[WC] VTiO4 (space group Pnc2, No. 30): net moment = 0.2 μB per atom